DFT results

Task: estimate the PBEsol+DMFT at 600 K with a fixed double counting, paramagnetic result for V₂Cr₂C₃ [No. 12].
Answer: Eg (DMFT, paramagnetic) 0.0 eV, effective mass enhancement from dynamical mean-field theory 1.33, Sommerfeld constant per formula unit calculated within DMFT 17.0 mJ/(mol K²), instantaneous local moment (DFT+DMFT) 1.977 μB and long-time μ_loc (DMFT) 0.36 μB

Q: What does r2SCAN give for a Sr₂Ni₈P(151) slab [No. 38]?
A: The surface energy σ is 1.32 J m-2.